Relaxed structures from a DFT study of interstitial H near the interface of orthorhombic Hf0.5Zr0.5O2(100) on amorphous Al2O3

They can include metastable forms and reference structures, such as a clean host or a free molecule. Learned potentials proposed many of the starting structures, and made any amorphous part.

A periodic cell (Al108HHf50O362Zr50, charge -1), relaxed in HSE06:
571
Lattice="11.3553 11.343 0 -11.2586 11.343 0 0 0 24.4208" pbc="T T T"
O -7.693 8.175 0.123
O 3.608 8.177 0.105
O -3.766 8.664 0.099
O 7.545 8.662 0.086
O -6.83 10.778 0.094
O 4.471 10.783 0.075
O -5.061 12.948 0.098
O 6.252 12.943 0.103
O -4.153 15.316 0.061
O 7.157 15.313 0.063
O 1.382 3.393 0.17
O -2.677 6.102 0.176
O 1.431 14.737 0.17
O -6.563 15.84 0.228
O 4.748 15.839 0.233
O -2.626 17.443 0.163
O -1.237 10.072 0.39
O 10.073 10.067 0.395
O -0.172 6.457 0.509
O -9.503 10.992 0.517
O 1.796 10.998 0.505
O -2.306 13.531 0.478
O 9.005 13.528 0.476
O -0.122 17.801 0.513
Zr 6.399 11.116 0.944
Zr -4.906 11.124 0.953
Zr 4.139 6.391 1.051
Zr -9.352 12.982 1.138
Zr 1.963 12.984 1.137
Zr 4.195 17.727 1.061
Zr -2.445 4.248 1.159
Zr -0.213 8.309 1.225
Zr -2.393 15.594 1.152
Zr -0.158 19.65 1.236
Hf 1.074 5.065 1.419
Hf 3.235 9.744 1.444
Hf 1.126 16.41 1.421
Hf -3.753 7.213 1.508
Hf -8.063 9.737 1.467
Hf -5.727 14.395 1.468
Hf 5.584 14.388 1.473
Hf -3.704 18.553 1.493
Hf -1.4 11.968 1.551
Hf 9.908 11.964 1.557
O -7.486 13.178 1.802
O 3.825 13.187 1.79
O 8.144 10.972 1.95
O -3.161 10.966 1.956
O -0.66 4.052 2.072
O 1.521 8.63 2.071
O -0.612 15.396 2.071
O 1.579 19.968 2.082
O -5.381 6.193 2.241
O 5.922 6.201 2.231
O -1.861 7.933 2.419
O 5.077 10.219 2.425
O -1.809 19.265 2.419
O 0.411 1.149 2.487
O 2.79 5.653 2.519
O -6.224 10.228 2.463
O 0.454 12.501 2.484
O 2.841 16.999 2.522
O -3.96 14.769 2.565
O 7.351 14.761 2.568
O -7.457 8.015 2.741
O 3.835 8.008 2.709
O -5.21 12.574 2.709
O 6.092 12.568 2.727
O 1.619 3.414 2.795
O -2.942 5.676 2.8
O 1.67 14.757 2.794
O -2.896 17.021 2.794
O -0.769 10.314 2.876
O -0.724 21.652 2.888
O 7.095 8.572 3.043
O 0.375 6.433 3.085
O -4.21 8.56 3.095
O -8.659 10.963 3.114
O 2.638 10.977 3.091
O 0.424 17.773 3.093
O -1.872 13.139 3.2
O 9.439 13.135 3.201
O -6.383 15.309 3.213
O 4.927 15.314 3.211
Zr -2.52 9.666 3.711
Zr 8.771 9.659 3.706
Zr -6.913 11.987 3.731
Zr 4.399 11.968 3.747
Zr -0.166 2.902 3.784
Zr 2.103 7.445 3.781
Zr -0.118 14.25 3.781
Zr 2.158 18.781 3.794
Zr -4.716 5.128 3.869
Zr -4.672 16.488 3.863
Hf 5.324 8.649 4.042
Hf 3.071 4.101 4.121
Hf -1.422 6.382 4.079
Hf -5.977 8.655 4.092
Hf -10.506 10.901 4.108
Hf 0.795 10.92 4.093
Hf -3.703 13.205 4.085
Hf 7.605 13.176 4.103
Hf 3.126 15.435 4.121
Hf -1.381 17.737 4.081
O -3.569 11.135 4.628
O 7.767 11.125 4.642
O -8.058 13.386 4.628
O 3.26 13.383 4.635
O -1.273 4.367 4.665
O -5.843 6.628 4.709
O 5.432 6.614 4.692
O 0.967 8.887 4.656
O -1.245 15.706 4.665
O 1.006 20.211 4.666
O 4.696 10.365 5.037
O 0.183 1.303 5.117
O 2.412 5.846 5.126
O -2.084 8.116 5.086
O -6.605 10.4 5.114
O 0.189 12.646 5.117
O 2.465 17.179 5.12
O -2.022 19.473 5.094
O -4.315 14.903 5.189
O 6.99 14.877 5.185
O 1.33 3.567 5.421
O -3.201 5.838 5.384
O -7.739 8.129 5.389
O 3.551 8.13 5.361
O 5.888 12.604 5.425
O -5.441 12.655 5.377
O 1.374 14.902 5.412
O -3.174 17.216 5.379
O -0.915 10.382 5.45
O -0.831 21.737 5.473
O 6.668 8.843 5.686
O -0.166 6.595 5.805
O -4.664 8.878 5.793
O -9.191 11.109 5.828
O 2.102 11.136 5.801
O -2.415 13.39 5.825
O 8.953 13.425 5.802
O -6.909 15.664 5.846
O 4.416 15.656 5.837
O -0.132 17.935 5.816
Zr -2.542 4.098 6.417
Zr 4.213 6.396 6.396
Zr -0.293 8.641 6.41
Zr -4.794 10.916 6.391
Zr -9.285 13.149 6.405
Zr 2.007 13.151 6.416
Zr -2.508 15.455 6.414
Zr 4.285 17.706 6.412
Zr -0.253 19.99 6.42
Zr 6.557 10.803 6.461
Hf 0.975 5.17 6.741
Hf -3.54 7.435 6.714
Hf -8.045 9.707 6.746
Hf 3.231 9.72 6.705
Hf -1.283 11.975 6.724
Hf 10.07 12.011 6.724
Hf 1.007 16.498 6.726
Hf -3.517 18.787 6.747
Hf -5.761 14.241 6.76
Hf 5.548 14.197 6.754
O -0.708 4.028 7.316
O -5.222 6.293 7.262
O 6.057 6.337 7.268
O 1.532 8.594 7.314
O -2.993 10.84 7.313
O 8.382 10.992 7.324
O -7.464 13.06 7.299
O 3.811 13.137 7.329
O -0.669 15.329 7.298
O 1.584 19.955 7.308
O 4.912 10.391 7.621
O 0.492 1.139 7.74
O 2.748 5.71 7.725
O 0.498 12.474 7.724
O 2.773 17.031 7.696
O -1.781 7.97 7.758
O -6.249 10.217 7.791
O -3.992 14.792 7.769
O 7.321 14.769 7.75
O -1.801 19.341 7.787
O -2.85 5.688 7.993
O -7.406 7.967 8.012
O 3.939 8.015 7.998
O -0.665 10.216 8.041
O -5.106 12.511 8.043
O -2.753 16.999 7.952
O -0.604 21.56 8.05
O 1.64 3.426 8.066
O 6.189 12.521 8.094
O 1.655 14.758 8.065
O 7.047 9.032 8.173
O 0.424 17.675 8.44
O 0.395 6.332 8.454
O -4.132 8.536 8.452
O -8.6 10.818 8.503
O 2.647 10.838 8.484
O -1.855 13.126 8.487
O 9.49 13.186 8.484
O -6.347 15.308 8.486
O 4.967 15.364 8.487
Zr -4.669 5.168 9.01
Zr 2.169 7.405 9.018
Zr -6.862 11.933 9.049
Zr 4.436 11.88 9.044
Zr -0.141 14.208 9.048
Zr -4.602 16.553 9.036
Zr 2.18 18.728 9.01
Zr -0.16 2.887 9.063
Zr -2.461 9.725 9.083
Zr 8.835 9.765 9.068
H 7.086 7.136 9.204
Hf -10.465 10.819 9.304
Hf 0.823 10.817 9.302
Hf 3.134 4.028 9.393
Hf -1.407 6.408 9.353
Hf 5.541 8.304 9.418
Hf -5.914 8.58 9.407
Hf -3.655 13.217 9.422
Hf 7.68 13.213 9.406
Hf 3.171 15.326 9.366
Hf -1.369 17.731 9.361
O 5.112 6.316 9.824
O -5.909 6.546 9.838
O 0.958 8.818 9.939
O -8.048 13.315 9.944
O 1.015 20.162 9.931
O -1.181 4.4 10.023
O -3.582 11.184 9.981
O 7.784 11.23 10.018
O 3.268 13.308 9.954
O -1.13 15.708 10.011
O 2.52 17.069 10.23
O 0.218 1.195 10.297
O 2.381 5.729 10.273
O 0.258 12.537 10.31
O 7.098 14.941 10.337
O -2.003 8.131 10.413
O -4.225 14.947 10.363
O -1.937 19.466 10.399
O -3.224 5.89 10.549
O -6.55 10.335 10.512
O 4.8 10.276 10.462
O -0.994 10.438 10.644
O 10.335 10.441 10.642
O -3.101 17.161 10.61
O 1.317 3.462 10.731
O 3.54 8.03 10.674
O -7.766 8.059 10.672
O -5.509 12.692 10.726
O 5.793 12.681 10.734
O 1.387 14.817 10.73
O 6.889 8.897 10.933
O -4.511 8.904 11.011
O -0.204 6.635 11.193
O -9.179 10.927 11.201
O 2.152 10.931 11.191
O -2.356 13.363 11.168
O 8.979 13.403 11.172
O 4.43 15.577 11.236
O -0.109 17.968 11.17
O -6.955 15.536 11.279
Zr -9.375 12.904 11.537
Zr 1.941 12.904 11.53
Zr 4.161 17.616 11.638
Zr -0.184 20.106 11.643
Zr -2.671 4.164 11.654
Zr 4.055 6.242 11.674
Zr -0.239 8.759 11.653
Zr -4.78 10.862 11.7
Zr 6.518 10.853 11.665
Zr -2.615 15.467 11.689
Hf 0.78 5.061 11.859
Hf 0.859 16.401 11.872
Hf -3.424 7.418 11.963
Hf -3.341 18.739 11.956
Hf -7.91 9.539 12.119
Hf 3.415 9.527 12.077
Hf -1.234 11.956 12.175
Hf 10.059 11.958 12.169
Hf -5.938 14.059 12.24
Hf 5.378 14.057 12.224
O -5.398 6.847 12.344
O 5.905 6.885 12.265
O -0.855 4.134 12.671
O -2.859 10.692 12.719
O 8.449 10.686 12.711
O -0.782 15.482 12.665
O 2.404 17.274 12.729
O 2.304 5.924 12.755
O 1.511 8.54 12.792
O -7.845 13.299 12.79
O 3.465 13.325 12.778
O 1.561 19.883 12.794
O 0.387 1.644 12.928
O 0.442 12.992 12.933
O -4.168 14.72 12.982
O 7.152 14.715 12.96
O -2.992 5.712 13.104
O -1.629 8.096 13.136
O 5.227 9.745 13.141
O -0.173 10.361 13.114
O -2.937 17.044 13.124
O -1.565 19.424 13.124
O -0.136 21.697 13.118
O -6.098 9.787 13.191
O -5.157 12.245 13.22
O 6.147 12.226 13.205
O -7.487 7.703 13.439
O 3.815 7.675 13.438
Al 5.635 7.82 13.849
O 7.405 8.249 13.812
O -3.915 8.261 13.833
O -1.873 1.975 13.917
Al -0.339 2.983 13.949
O 1.363 3.862 13.939
Al -5.676 7.81 13.892
O -8.432 10.437 13.908
O 2.9 10.425 13.887
O -1.829 13.344 13.904
Al -0.279 14.334 13.949
O 1.423 15.22 13.93
Al 2.16 18.508 14.048
Al 2.097 7.167 14.059
Al -2.632 9.511 14.081
Al 8.684 9.509 14.068
O -6.86 15.149 14.148
Al 2.884 2.896 14.207
Al 1.224 9.916 14.183
Al 2.943 14.251 14.201
O 4.461 15.149 14.151
Al 1.252 21.257 14.195
Al -3.343 14.076 14.377
Al 7.973 14.072 14.36
O 0.302 6.386 14.503
O 0.364 17.723 14.479
Al -3.628 5.745 14.748
Al -1.138 7.364 14.748
Al -1.08 18.698 14.738
O -5.377 6.088 14.798
O 5.923 6.088 14.755
Al -4.856 11.663 14.846
Al 6.46 11.66 14.832
Al -3.582 17.092 14.758
Al -7.089 9.943 15.012
Al 4.22 9.932 15.007
Al 4.47 5.189 15.197
Al 4.523 16.526 15.207
O 1.587 8.436 15.293
O -3.524 10.547 15.273
O 7.786 10.538 15.264
O 1.635 19.77 15.294
O -3.219 4.142 15.416
Al 0.956 4.966 15.41
O 2.752 5.823 15.37
O -1.277 9.06 15.409
O -3.177 15.489 15.432
Al 1.016 16.315 15.408
O 2.807 17.168 15.362
O -1.221 20.394 15.4
O -6.029 8.526 15.498
O 5.292 8.524 15.473
O -4.253 13.142 15.502
O 7.056 13.142 15.486
O -0.51 3.874 15.596
O -10.527 10.97 15.644
O 0.79 10.974 15.634
O -8.894 13.427 15.574
O 2.407 13.44 15.563
O -0.454 15.222 15.593
O -2.396 6.607 15.741
O -2.335 17.948 15.741
O -6.237 11.313 15.815
O 5.075 11.306 15.798
O -8.062 9.928 16.534
O 3.251 9.923 16.527
Al -9.594 12.231 16.519
Al 1.716 12.239 16.509
Al -0.28 9.964 16.582
Al -0.239 21.299 16.587
Al -1.945 3.99 16.659
Al -1.89 15.338 16.658
O 4.451 4.906 16.951
Al -5.182 8.15 17.004
Al 6.13 8.148 16.985
Al 2.211 8.638 16.953
Al -3.084 10.301 16.965
Al 8.22 10.299 16.957
O 4.493 16.245 16.96
Al 2.259 19.98 16.953
O 1.163 5.224 17.231
Al -3.926 13.328 17.196
Al 7.378 13.328 17.182
O 1.215 16.574 17.23
O -2.228 2.326 17.274
O -3.448 8.63 17.34
O 7.862 8.627 17.332
O -2.175 13.673 17.271
O -4.659 6.463 17.438
O -1.48 10.906 17.442
O 9.821 10.9 17.443
O -4.605 17.8 17.413
Al 2.917 5.66 17.473
Al -6.964 10.994 17.5
Al 4.349 10.993 17.487
Al 2.968 17.006 17.485
Al -2.753 6.878 17.678
Al -2.699 18.222 17.674
O 0.475 1.378 17.758
O 3.083 7.379 17.778
O 0.716 9.165 17.812
O -3.941 11.636 17.767
O 7.361 11.636 17.755
O 0.529 12.728 17.75
O 3.132 18.724 17.784
O 0.765 20.505 17.815
O -5.961 9.414 17.939
O 5.35 9.411 17.924
O -8.473 11.959 17.87
O 2.839 11.961 17.856
O -4.811 14.567 17.888
O 6.497 14.57 17.872
Al -5.315 16.202 17.907
Al 5.989 16.202 17.913
O -2.324 5.077 17.993
O -2.271 16.421 17.993
Al -1.193 1.201 18.195
Al -1.137 12.55 18.189
O -0.98 7.146 18.266
O -0.929 18.489 18.269
Al 0.211 5.846 18.601
Al 0.262 17.19 18.603
O 5.112 11.649 18.99
O -6.197 11.65 19.002
Al -9.619 12.417 19.183
Al 1.693 12.417 19.174
O 3.101 5.337 19.299
Al 0.041 8.332 19.309
O 3.148 16.682 19.308
Al 0.092 19.677 19.313
O 1.209 6.993 19.492
Al -4.374 11.444 19.476
Al 6.936 11.446 19.466
O 1.257 18.336 19.499
Al -6.316 9.208 19.622
Al 4.994 9.207 19.608
O -3.329 6.804 19.729
O -5.397 16.28 19.674
O 5.908 16.276 19.68
O -3.28 18.148 19.721
O -1.13 2.092 19.768
O 1.664 2.831 19.756
O -0.464 4.72 19.776
Al 3.05 7.234 19.761
O -8.09 9.193 19.849
O 3.218 9.192 19.837
O -1.082 13.43 19.766
O 1.714 14.172 19.754
O -0.413 16.059 19.772
Al 3.097 18.581 19.77
O -6.322 7.47 19.877
O 4.988 7.471 19.866
Al -2.272 5.133 19.962
O -10.783 11.18 19.994
O 0.525 11.181 19.985
Al -2.223 16.474 19.957
O -1.477 8.897 20.143
O -2.517 11.495 20.064
O 8.794 11.499 20.052
O -1.427 20.243 20.141
Al 3.037 3.876 20.25
O -3.192 3.693 20.32
Al 6.306 6.457 20.346
O -6.821 14.178 20.343
O 4.487 14.177 20.342
O -3.142 15.034 20.315
Al 3.086 15.218 20.253
Al 0.065 3.183 20.41
Al -5.002 6.454 20.351
O -4.916 10.018 20.369
O 6.394 10.019 20.356
Al -6.819 12.421 20.448
Al 4.49 12.42 20.436
O -4.468 12.975 20.364
O 6.84 12.975 20.357
Al 0.114 14.522 20.407
O -8.499 11.879 20.516
O 2.812 11.876 20.503
Al -4.99 14.723 20.485
Al 6.316 14.722 20.494
Al -2.678 13.302 20.641
Al 8.63 13.305 20.64
Al 2.052 10.232 20.745
Al -1.07 10.588 20.668
Al 10.237 10.589 20.671
Al -9.255 10.233 20.756
O 0.822 8.934 20.973
O 0.871 20.277 20.98
Al -2.352 19.038 21.146
Al -2.403 7.694 21.152
O -1.989 5.989 21.57
O -1.938 17.331 21.562
O 3.034 7.166 21.805
O 3.081 18.512 21.816
O 2.493 4.292 21.939
O 2.541 15.635 21.941
O -3.57 8.711 22.036
O 7.739 8.712 22.026
O -6.269 11.641 21.973
O 5.04 11.641 21.96
O 0.197 2.752 22.122
O -4.891 6.254 22.087
Al -5 10.298 22.121
Al 6.309 10.297 22.109
O 0.243 14.094 22.119
O -4.839 17.599 22.081
O -5.026 14.87 22.295
O 6.282 14.864 22.301
O 0.462 6.358 22.446
Al 0.263 8.116 22.414
O -8.527 10.089 22.425
O 2.779 10.09 22.411
O -1.02 10.558 22.419
O 10.285 10.558 22.423
O -2.534 13.405 22.406
O 8.776 13.403 22.406
O 0.512 17.697 22.45
Al 0.314 19.455 22.418
Al 2.12 5.903 22.649
O -6.014 8.888 22.568
O 5.294 8.888 22.555
Al 2.17 17.243 22.655
Al -7.717 8.548 22.816
Al 3.592 8.55 22.799
Al 1.772 2.977 22.92
O -1.448 7.982 22.9
Al 1.816 14.321 22.919
O -1.399 19.324 22.893
Al -4.714 7.779 23.118
Al 6.594 7.78 23.108
Al -7.632 11.481 23.111
Al 3.674 11.485 23.093
Al -1.251 5.996 23.3
Al -1.201 17.339 23.294
Al -1.135 2.468 23.425
Al -2.472 9.577 23.415
Al 8.838 9.575 23.41
O -3.895 10.861 23.406
O 7.411 10.859 23.398
O -8.545 12.941 23.39
O 2.76 12.942 23.381
Al -3.963 13.847 23.414
Al -1.09 13.811 23.422
Al 7.351 13.844 23.419
Al -5.208 16.329 23.414
Al 6.101 16.327 23.42
O -1.277 4.221 23.783
O 0.801 8.939 23.837
Al 0.227 10.678 23.828
O -1.226 15.564 23.78
O 0.851 20.278 23.842
Al 0.279 22.016 23.835
O -0.185 1.092 24.24
O -0.145 12.438 24.236
O -5.386 6.686 24.341
O 5.918 6.688 24.332
O 2.42 5.828 24.375
O 2.472 17.171 24.379
